Compound & Symmetry & Method & Result \\
\hline
Ni8ZrYB2 & P6/mmm & DFT-r2SCAN & interband ε2 (0.5 eV) 95; interband ε2 (0.75 eV) 67; interband ε2 (1 eV) 46; interband ε2 (1.25 eV) 37; interband ε2 (1.5 eV) 33; interband ε2 (2 eV) 24 \\
FeMnTi6 & I4/mmm & DFT-r2SCAN & volume 15.1 Å³/atom \\
RaHAt & P4/nmm & r²SCAN+rVV10 & energy above hull 0.0 meV/atom; density 7.49 g/cm³; formation energy with spin-orbit coupling -1.191 eV/atom \\
Ga2Mg8Ge & C2/m & DFT-r2SCAN & mean Bader basin volume (Mg) 9.8 Å³; mean Bader basin volume (Ga) 50.7 Å³; mean Bader basin volume (Ge) 49.8 Å³ \\
KAgTcBr6 & P-31c & r²SCAN+rVV10 & hole mass (in the ab plane) 23 m_e \\
V2TiLi3O6 & P-1 & r²SCAN+U shifted to the HSE06 gap & refractive index at long wavelengths 2.61; electronic permittivity 6.81; refractive index at 589 nm 2.15; birefringence at long wavelengths 1.138; birefringence at 589 nm 0.584; onset of direct absorption at 1 per μm 1.04 eV \\
Ca7H12At2 & P-6 & DFT-HSE06 & computed least direct gap 4.31 eV; computed band gap with spin-orbit coupling 3.28 eV; computed least direct gap with spin-orbit coupling 3.83 eV \\
V2MnAgO7 & C2 & r²SCAN+U shifted to the HSE06 gap & refractive index at 589 nm (at 23° from a) 2.25; refractive index at 589 nm (along b) 2.64; refractive index at 589 nm (at 40° from c) 2.94 \\